{"compound": "Sc2CuGa3", "space_group": "Pmm2", "method": "DFT (r2SCAN)", "imaginary dielectric function ε_2 (interband only) at 0.5 eV": 39, "imaginary dielectric function ε_2 (interband only) at 0.75 eV": 29, "imaginary dielectric function ε_2 (interband only) at 1 eV": 23, "imaginary dielectric function ε_2 (interband only) at 1.25 eV": 25, "imaginary dielectric function ε_2 (interband only) at 1.5 eV": 20, "imaginary dielectric function ε_2 (interband only) at 2 eV": 18}
{"compound": "Y3In5", "space_group": "Cmmm", "method": "DFT (r2SCAN)", "imaginary dielectric function ε_2 (interband only) at 0.5 eV": 59, "imaginary dielectric function ε_2 (interband only) at 0.75 eV": 49, "imaginary dielectric function ε_2 (interband only) at 1 eV": 45, "imaginary dielectric function ε_2 (interband only) at 1.25 eV": 37, "imaginary dielectric function ε_2 (interband only) at 1.5 eV": 29, "imaginary dielectric function ε_2 (interband only) at 2 eV": 21}
{"compound": "Ba2In7Ge", "space_group": "P-4m2", "method": "DFT (r2SCAN)", "imaginary dielectric function ε_2 (interband only) at 0.5 eV": 43, "imaginary dielectric function ε_2 (interband only) at 0.75 eV": 32, "imaginary dielectric function ε_2 (interband only) at 1 eV": 28, "imaginary dielectric function ε_2 (interband only) at 1.25 eV": 29, "imaginary dielectric function ε_2 (interband only) at 1.5 eV": 27, "imaginary dielectric function ε_2 (interband only) at 2 eV": 23}
{"compound": "intermetallic Sr₂Rh₂Zn₃", "space_group": "C2/m", "method": "DFT (r2SCAN)", "imaginary dielectric function ε_2 (interband only) at 0.5 eV": 90, "imaginary dielectric function ε_2 (interband only) at 0.75 eV": 50, "imaginary dielectric function ε_2 (interband only) at 1 eV": 26, "imaginary dielectric function ε_2 (interband only) at 1.25 eV": 20, "imaginary dielectric function ε_2 (interband only) at 1.5 eV": 16, "imaginary dielectric function ε_2 (interband only) at 2 eV": 11}
{"compound": "intermetallic La₂Ga", "space_group": "Pnma", "method": "DFT (r2SCAN)", "imaginary dielectric function ε_2 (interband only) at 3 eV": 12, "imaginary dielectric function ε_2 (interband only) at 5 eV": 5.2}
{"compound": "intermetallic ScMgPd", "space_group": "P6̄2m", "method": "DFT (r2SCAN)", "imaginary dielectric function ε_2 (interband only) at 0.5 eV": 112, "imaginary dielectric function ε_2 (interband only) at 0.75 eV": 61, "imaginary dielectric function ε_2 (interband only) at 1 eV": 31, "imaginary dielectric function ε_2 (interband only) at 1.25 eV": 22, "imaginary dielectric function ε_2 (interband only) at 1.5 eV": 23, "imaginary dielectric function ε_2 (interband only) at 2 eV": 12}
{"compound": "magnesium rhodium telluride Mg₅Rh₆Te", "space_group": "Cmmm", "method": "DFT (r2SCAN)", "imaginary dielectric function ε_2 (interband only) at 0.5 eV": 38, "imaginary dielectric function ε_2 (interband only) at 0.75 eV": 31, "imaginary dielectric function ε_2 (interband only) at 1 eV": 34, "imaginary dielectric function ε_2 (interband only) at 1.25 eV": 24, "imaginary dielectric function ε_2 (interband only) at 1.5 eV": 23, "imaginary dielectric function ε_2 (interband only) at 2 eV": 19}
{"compound": "palladium selenide Pd₃Se₂", "space_group": "Cmcm", "method": "DFT (r2SCAN)", "imaginary dielectric function ε_2 (interband only) at 3 eV": 8.7, "imaginary dielectric function ε_2 (interband only) at 5 eV": 5.4}
{"compound": "intermetallic CaPd₈Ga₄", "space_group": "I4/mmm", "method": "DFT (r2SCAN)", "imaginary dielectric function ε_2 (interband only) at 0.5 eV": 102, "imaginary dielectric function ε_2 (interband only) at 0.75 eV": 58, "imaginary dielectric function ε_2 (interband only) at 1 eV": 37, "imaginary dielectric function ε_2 (interband only) at 1.25 eV": 28, "imaginary dielectric function ε_2 (interband only) at 1.5 eV": 21, "imaginary dielectric function ε_2 (interband only) at 2 eV": 15}
{"compound": "intermetallic SrMg₂Pd₂", "space_group": "I4/mmm", "method": "DFT (r2SCAN)", "imaginary dielectric function ε_2 (interband only) at 0.5 eV": 45, "imaginary dielectric function ε_2 (interband only) at 0.75 eV": 29, "imaginary dielectric function ε_2 (interband only) at 1 eV": 32, "imaginary dielectric function ε_2 (interband only) at 1.25 eV": 23, "imaginary dielectric function ε_2 (interband only) at 1.5 eV": 19, "imaginary dielectric function ε_2 (interband only) at 2 eV": 10}
{"compound": "intermetallic Y₆Mg₂₃Zn", "space_group": "Fm3̄m", "method": "DFT (r2SCAN)", "imaginary dielectric function ε_2 (interband only) at 0.5 eV": 103, "imaginary dielectric function ε_2 (interband only) at 0.75 eV": 67, "imaginary dielectric function ε_2 (interband only) at 1 eV": 48, "imaginary dielectric function ε_2 (interband only) at 1.25 eV": 37, "imaginary dielectric function ε_2 (interband only) at 1.5 eV": 23, "imaginary dielectric function ε_2 (interband only) at 2 eV": 20}
{"compound": "intermetallic WNi₄Pd", "space_group": "F4̄3m", "method": "DFT (r2SCAN)", "imaginary dielectric function ε_2 (interband only) at 0.5 eV": 99, "imaginary dielectric function ε_2 (interband only) at 0.75 eV": 84, "imaginary dielectric function ε_2 (interband only) at 1 eV": 78, "imaginary dielectric function ε_2 (interband only) at 1.25 eV": 60, "imaginary dielectric function ε_2 (interband only) at 1.5 eV": 47, "imaginary dielectric function ε_2 (interband only) at 2 eV": 38}
{"compound": "vanadium gallium carbide V₄GaC₃", "space_group": "P6₃/mmc", "method": "DFT (r2SCAN)", "imaginary dielectric function ε_2 (interband only) at 3 eV": 18, "imaginary dielectric function ε_2 (interband only) at 5 eV": 13}
{"compound": "intermetallic Co₄Al₁₁", "space_group": "P1̄", "method": "DFT (r2SCAN)", "imaginary dielectric function ε_2 (interband only) at 3 eV": 23, "imaginary dielectric function ε_2 (interband only) at 5 eV": 11}
{"compound": "yttrium ruthenium boride YRu₄B₄", "space_group": "I4₁/acd", "method": "DFT (r2SCAN)", "imaginary dielectric function ε_2 (interband only) at 0.5 eV": 35, "imaginary dielectric function ε_2 (interband only) at 0.75 eV": 21, "imaginary dielectric function ε_2 (interband only) at 1 eV": 29, "imaginary dielectric function ε_2 (interband only) at 1.25 eV": 35, "imaginary dielectric function ε_2 (interband only) at 1.5 eV": 31, "imaginary dielectric function ε_2 (interband only) at 2 eV": 28}
{"compound": "Pt₂GeSi₂", "space_group": "P2₁/m", "method": "DFT (r2SCAN)", "imaginary dielectric function ε_2 (interband only) at 0.5 eV": 40, "imaginary dielectric function ε_2 (interband only) at 0.75 eV": 34, "imaginary dielectric function ε_2 (interband only) at 1 eV": 35, "imaginary dielectric function ε_2 (interband only) at 1.25 eV": 30, "imaginary dielectric function ε_2 (interband only) at 1.5 eV": 24, "imaginary dielectric function ε_2 (interband only) at 2 eV": 19}
{"compound": "intermetallic Fe₃Ni", "space_group": "P4/mmm", "method": "DFT (r2SCAN)", "imaginary dielectric function ε_2 (interband only) at 3 eV": 15, "imaginary dielectric function ε_2 (interband only) at 5 eV": 6.0}
{"compound": "intermetallic Mg₈Ir₂Pt", "space_group": "Immm", "method": "DFT (r2SCAN)", "imaginary dielectric function ε_2 (interband only) at 0.5 eV": 48, "imaginary dielectric function ε_2 (interband only) at 0.75 eV": 32, "imaginary dielectric function ε_2 (interband only) at 1 eV": 34, "imaginary dielectric function ε_2 (interband only) at 1.25 eV": 35, "imaginary dielectric function ε_2 (interband only) at 1.5 eV": 25, "imaginary dielectric function ε_2 (interband only) at 2 eV": 14}
{"compound": "TmCoSi2", "space_group": "Cmcm", "method": "DFT (r2SCAN)", "imaginary dielectric function ε_2 (interband only) at 3 eV": 12, "imaginary dielectric function ε_2 (interband only) at 5 eV": 9.5}
{"compound": "zirconium nickel silicide Zr₆NiSi₂", "space_group": "P6̄2m", "method": "DFT (r2SCAN)", "imaginary dielectric function ε_2 (interband only) at 0.5 eV": 74, "imaginary dielectric function ε_2 (interband only) at 0.75 eV": 43, "imaginary dielectric function ε_2 (interband only) at 1 eV": 32, "imaginary dielectric function ε_2 (interband only) at 1.25 eV": 29, "imaginary dielectric function ε_2 (interband only) at 1.5 eV": 29, "imaginary dielectric function ε_2 (interband only) at 2 eV": 19}
{"compound": "lanthanum cobalt silicide LaCo₃Si₂", "space_group": "P6/mmm", "method": "DFT (r2SCAN)", "imaginary dielectric function ε_2 (interband only) at 0.5 eV": 36, "imaginary dielectric function ε_2 (interband only) at 0.75 eV": 50, "imaginary dielectric function ε_2 (interband only) at 1 eV": 34, "imaginary dielectric function ε_2 (interband only) at 1.25 eV": 23, "imaginary dielectric function ε_2 (interband only) at 1.5 eV": 19, "imaginary dielectric function ε_2 (interband only) at 2 eV": 13}
{"compound": "intermetallic Sr₂PdPtAl₄", "space_group": "Amm2", "method": "DFT (r2SCAN)", "imaginary dielectric function ε_2 (interband only) at 0.5 eV": 54, "imaginary dielectric function ε_2 (interband only) at 0.75 eV": 49, "imaginary dielectric function ε_2 (interband only) at 1 eV": 25, "imaginary dielectric function ε_2 (interband only) at 1.25 eV": 19, "imaginary dielectric function ε_2 (interband only) at 1.5 eV": 15, "imaginary dielectric function ε_2 (interband only) at 2 eV": 9.2}
{"compound": "lanthanum manganese aluminum carbide LaMn₂Al₂C", "space_group": "P4/mmm", "method": "DFT (r2SCAN)", "imaginary dielectric function ε_2 (interband only) at 3 eV": 13, "imaginary dielectric function ε_2 (interband only) at 5 eV": 8.3}
{"compound": "TiNi6Al", "space_group": "P4/mmm", "method": "DFT (r2SCAN)", "imaginary dielectric function ε_2 (interband only) at 0.5 eV": 21, "imaginary dielectric function ε_2 (interband only) at 0.75 eV": 36, "imaginary dielectric function ε_2 (interband only) at 1 eV": 50, "imaginary dielectric function ε_2 (interband only) at 1.25 eV": 53, "imaginary dielectric function ε_2 (interband only) at 1.5 eV": 48, "imaginary dielectric function ε_2 (interband only) at 2 eV": 37}